Simulation summary

| compound | symmetry | case | measured | method | remark | bulk modulus B0 [GPa] |
|---|---|---|---|---|---|---|
| tetragonal Cs₂CuAuI₆ | I4/mmm | - | - | PET-OMAD-S (machine-learned potential) | - | 12 |
| Ac2SeTeF2 | P-3m1 | - | - | DFT-PBEsol | - | 75 |
| WRuCoAl | Pmmm | - | - | DFT (LDA) | - | 262 |
| orthorhombic MoNi₃ | Pmmm | - | - | DFT-r2SCAN | - | 244 |
| Y5NiTe4 | I4/m | - | - | MACE-MPA-0 (machine-learned potential) | - | 55 |
| trigonal La₂S₂Te | P3̄m1 | - | - | DFT-PBEsol | - | 59 |
| rhombohedral Mn₂Ni₃ | R3̄m | - | - | PET-OMat-S (machine-learned potential) | - | 191 |
| Sr4Al5Ga | Amm2 | - | - | SevenNet-0 (machine-learned potential) | - | 32 |
| Li3NbO4 | I-42m | - | - | PET-OMat-S (machine-learned potential) | - | 59 |
| V4Au | Fmmm | - | - | PET-OMat-S (machine-learned potential) | - | 170 |
| Hg6TeS5 | P31m | - | - | DFT-r2SCAN | - | 54 |
| cubic WMnFeAl | F4̄3m | - | - | DFT-PBEsol | - | 266 |
| TiPt2S3Se3 | P3m1 | - | - | rVV10 | - | 46 |
| trigonal NiS₂ | P3̄m1 | - | NiS2 (vaesite, Pa-3): bulk modulus = 109 GPa (linear P-V fit to 4 GPa, static compression) | r2SCAN+D3(BJ) | - | 61 |
| trigonal ordered YAs₀.₅Sb₀.₅ | P3̄m1 | - | - | PET-MAD-S 1.6 (machine-learned potential) | - | 66 |
| cubic CoFe₇ | Fm3̄m | - | - | MEAM (force field) | - | 187 |
| monoclinic NbMn₂S₆ | C2/m | - | - | rVV10 | - | 42 |
| hexagonal Fe₄ZnGaN₂ | P6̄m2 | - | - | DFT-PBEsol | doubtful: it relaxed to a cell whose proportions differ from the given one's by over 8% | 190 |
| monoclinic La₆SbBi₅ | C2/m | - | - | MACE-MPA-0 (machine-learned potential) | - | 48 |
| hexagonal GdF₃ | P6₃/m | - | - | DFT-r2SCAN | - | 70 |
| Sr2ZrO2Se2 | I4/mmm | - | - | DFT-PBEsol | - | 79 |
| cubic LaPo | Fm3̄m | - | - | optB88-vdW | - | 51 |
| monoclinic ordered Ba₀.₅Sr₀.₅GeSe₂ | P2/m | - | - | DFT-r2SCAN | - | 49 |
| cubic CaMnAu₂ | Fm3̄m | - | - | DFT-PBEsol | - | 84 |
| tetragonal YSbO₄ | I4₁/amd | - | - | DFT-PBEsol | - | 131 |
| rhombohedral Zn₂Hf₇O₁₆ | R3̄ | - | - | SevenNet-0 (machine-learned potential) | - | 182 |
| orthorhombic Ca₃YTe₄ | Cmmm | - | - | DFT-PBEsol | - | 47 |
| HfZrIr2Co2Tl2 | P-4m2 | - | - | DFT-PBEsol | - | 185 |
| BaTiO3 | Pm-3m | on the lattice of BaTaO3 | unstrained BaTiO3 (cubic perovskite, Pm-3m): bulk modulus = 200 GPa | WC | - | 136 |
| Ni5Ge | Cmmm | - | - | PET-OMat-S (machine-learned potential) | - | 190 |
| hexagonal FeGa₆Ge₂ | P6̄2m | with the lattice vectors of FeAl₆Ge₂ | - | DFT-PBEsol | - | 100 |
| rhombohedral TiVWCo₉ | R3m | - | - | PET-OMat-S (machine-learned potential) | - | 211 |